Simulation summary

* Ge dangling bond backed by two Si and one Ge near the interface of SiO$_2$ on relaxed Si$_{0.25}$Ge$_{0.75}$(001), 0.9 Å into the Si0.25Ge0.75 from interface 1: HSE06 (remark: one site in one model; this method failed its lab check on Si and SiC) ε(0/-1) − E$_{VBM}$, Si$_{0.25}$Ge$_{0.75}$ 0.22 eV, E$_{CBM}$(Si$_{0.25}$Ge$_{0.75}$) − ε(0/-1) 0.61 eV, 0/-1 CTL referenced to the VBM of amorphous SiO$_2$ 4.57 eV, E$_C$ − E$_t$ (0/-1, a-SiO$_2$) 2.90 eV